Calculated properties

CuAu-I ordered InGaAs$_{2}$, tellurium-vacancy pair (TeAs–VIn), ordered alloy, lowest-energy configuration for each charge state; DD-r2SCAN (remark: not checked against measurements); relaxation volume for q = -1, E$_{F}$ at the VBM: -15.2 Å^3; Ω$_{rel}$ for q = -1 with E$_{F}$ at the conduction-band minimum: -31.2 Å^3; biaxial strain coefficient of the formation energy ((001) plane, tensile strain positive) in charge state -1, Fermi energy at the valence-band maximum: 162 meV/%; min ∂E$_{form}$/∂ε for uniaxial stress along tetragonal [100], tension positive, minimum taken over orientations, charge state q = -1, ε$_{F}$ = VBM: 45 meV/%; max. dE_f/dε over orientations (uniaxial stress ∥ [100], tetragonal cell, tensile ε > 0, q = -1, E$_{F}$ = E$_{VBM}$): 114 meV/%
6L MoS$_{2}$ with layer sequence AbA–BcB–CaC–BcB–AbA–BcB (bottom to top), stacking notation starts at the bottom, capitals mark anions; r2SCAN+rVV10; lattice constant (fixed at the monolayer value): 3.171 angstrom; Δφ (electrostatic potential in vacuum, above minus below): -54.2 mV; out-of-plane polarization P_2D (positive upward): -0.480 pC/m
Al(CH$_{3}$O)(CH$_{3}$)* splitting into Al(CH$_{3}$)* and CH$_{3}$O* on the (110) facet of D0₂₃-ZrAl$_{3}$, Al-terminated; optB88-vdW//rev-vdW-DF2 (remark: this method puts whole depositions too far uphill); surface reaction energy ΔE, each adsorbate in its own cell: 0.21 eV
polar o-phase (Pca21) Hf$_{0.5}$Zr$_{0.5}$O$_{2}$ (100) film with 6 layers of metal ions and vacuum on both sides, polar c axis, alternate Hf and Zr layers, 1 × 2 in-plane cell, bare surfaces, 2 Dy-for-Hf substitution and 1 O vacancy per 51 Å² cell, dopants in the outermost cation plane at the face that had the lower vacuum level before doping; PBEsol on r2SCAN+rVV10 geometries (remark: not checked against measurements; the doped film is only metastable); solution energy per dysprosium atom from bixbyite Dy$_{2}$O$_{3}$, releasing monoclinic HfO$_{2}$: 0.092 eV per Dy; ΔE$_{vac}$(doped) − ΔE$_{vac}$(undoped), both taken as the originally higher-E$_{vac}$ face minus the originally lower one: 0.93 eV
molybdenum (Mo) (Im$\bar{3}$m), Pt randomly substituted for Mo, N$_{defects}$/N$_{sites}$ = 3.0/100; r2SCAN on PBEsol geometries; DOS at E$_{F}$: 0.60 states/(eV atom)
silicon (100) (clean p(2×2) buckled-dimer starting surface, added fluorine coverage 13.5 nm⁻²), one impact of a neutral 25 eV Xe atom, θ$_{i}$ = 0°, aimed at a spot 0.1 Å from the highest-lying Si atom, trajectory line 1.30 Å from F lying 0.8 Å above the top and 1.50 Å from F lying 0.6 Å above the top, T = 0 K, evaluated at the force maximum on the projectile; r2SCAN molecular dynamics (remark: the slab is thin for this impact; one trajectory, not a mean); depth z of the projectile (z = 0 at the topmost host atom, z > 0 below): -1.75 angstrom
reaction AlH3(N(CH3)3)* → AlH3* + N(CH3)3* on Al-terminated Al3Ta(110) precovered with 17.9 Ta per nm², A = 1.4 nm²; RPBE//rev-vdW-DF2 (remark: further bonds break past the saddle); E$_{TS}$ relative to the gas-phase reactant: -2.26 eV; transition-state energy relative to that on the clean surface, both referenced to the gas phase: -1.97 eV
glassy Ga$_{2}$O$_{3}$, O atom (bonded to 3 Ga; 3.67 Å from the defect) at interstitial H (charge +1; as a hydroxyl; nearest metals Ga at 2.5 Å, Ga at 2.5 Å, Ga at 2.7 Å, Ga at 2.9 Å and Ga at 3.1 Å); LAK on r2SCAN geometries (remark: such values missed their lab check; a learned potential made the glass); ¹⁷O quadrupolar coupling constant C_Q: 5.37 MHz
Sb_Hf point defect in suspended monolayer 1T-HfS$_{2}$; HSE06 (remark: a lower bound, as the guest's own compounds aren't counted; not checked against measurements); ΔH$_{f}$(q = 0), Hf-rich, Sb referenced to its elemental solid: 5.29 eV; ΔH$_{f}$(q = 0), S-rich, Sb referenced to its elemental solid: -0.03 eV
wurtzite zinc oxide, cobalt atom occupying a zinc lattice site (CoZn), spin-polarized, total moment 4 μB at charge state +1 and 3 μB at charge state 0; DD-r2SCAN + one-dimensional multiphonon theory with HSE06 coupling (remark: other routes probably dominate; such values missed their lab check badly, and real capture can be far faster); σ$_{p}$(T = 300 K) for direct multiphonon capture of a hole at a defect of charge 0: 3.9e-18 cm²
amorphous indium-zinc oxide (1:5 In:Zn), O atom (bonded to 2 In and 2 Zn; 3.94 Å from the defect) at interstitial H (charge +1; as a hydroxyl; nearest metals Zn at 2.3 Å, Zn at 2.4 Å, In at 2.5 Å, In at 2.7 Å and Zn at 2.9 Å); r2SCAN (remark: not checked against measurements; a learned potential made the glass; without the cell's charged background, about 0.2 eV higher per unit of positive charge; with the core hole its sign may differ); initial-state O 1s core-level binding energy shift relative to the O average in the defect-free film: 0.65 eV; initial-state ΔBE(O 1s) vs. the same atom without the defect: -0.01 eV
amorphous indium-gallium oxide (2:1 In:Ga), O atom (bonded to 2 In and 2 Ga; 3.85 Å from the defect) at interstitial H (charge -1; as H on metal; nearest metals In at 1.8 Å, In at 2.0 Å, In at 3.0 Å, In at 3.4 Å and Ga at 3.5 Å); r2SCAN (remark: not checked against measurements; a learned potential made the glass; usually not the lowest form at this charge; includes a lasting rearrangement of the glass; without the cell's charged background, about 0.2 eV higher per unit of positive charge; with the core hole its sign may differ); initial-state O 1s core-level binding energy shift relative to the O average in the defect-free film: 0.39 eV; initial-state ΔBE(O 1s) vs. the same atom without the defect: 0.00 eV
gaseous MgBr(OH), name: bromo(hydroxo)magnesium; binary-encounter-Bethe (BEB) theory on G0W0 levels//ωB97X-D3(BJ) (remark: not checked against measurements); σ$_{ion}$ (total, electron impact, 12 eV): 0.467 Å²; σ$_{ion}$ (total, electron impact, 15 eV): 2.11 Å²; σ$_{ion}$ (total, electron impact, 20 eV): 4.36 Å²; σ$_{ion}$ (total, electron impact, 30 eV): 7.04 Å²; σ$_{ion}$ (total, electron impact, 50 eV): 8.88 Å²; σ$_{ion}$ (total, electron impact, 70 eV): 9.06 Å²
•N≡Ga2Al dangling bond with an added F, near the interface of Si$_{3}$N$_{4}$ on polar-face Al$_{0.25}$Ga$_{0.75}$N, 1.0 Å deep in Al$_{0.25}$Ga$_{0.75}$N, interface 2, N-face (000$\bar{1}$) Al$_{0.25}$Ga$_{0.75}$N/Si$_{3}$N$_{4}$; HSE06 (remark: one site in one model; the defect moves or rebonds away from this site; the site was built around H, so may be tight; a lower structure may be missing; the passivant doesn't stay bonded at the defect; its depth differs with its charge; not checked against measurements); ΔE(passivation) with F$_{2}$ molecules as the source or sink of atoms, for ε$_{F}$ at midgap in Al$_{0.25}$Ga$_{0.75}$N (negative values exothermic): -2.52 eV; passivation energy ΔE$_{pass}$ with HF as precursor and 1/2 H$_{2}$ as by-product (negative = exothermic), E$_{F}$ at midgap of Al$_{0.25}$Ga$_{0.75}$N: 0.39 eV
O interstitial near the amorphous HfO$_{2}$/amorphous Al$_{2}$O$_{3}$ interface, at a depth of 4.4 Å in amorphous HfO$_{2}$ from interface 2, bonded to 1 Hf + 2 O for q = +2 and to 3 Hf for q = -2; HSE06 (remark: one site in one model; not converged with the cell's size; this method missed its lab check; includes rebonding); mass-weighted displacement ΔQ between charge states 0 and -2: 25.5 amu^½ Å
bixbyite In2O3 (Ia-3), Ir on In's site, charge +2, spin 1, on the In site with 6 O at a mean 2.18 Å, about Ci symmetry, nucleus: In with 6 O at 2.10 to 2.41 Å, 3.39 Å from the atom with the most spin, mean of 2 alike; PBEsol on HSE06 geometries (remark: the isotropic part lacks core polarization); isotropic hyperfine coupling constant a$_{iso}$ for ¹¹⁵In: 72.5 MHz; b(¹¹⁵In) (A∥ = a + 2b): 4.49 MHz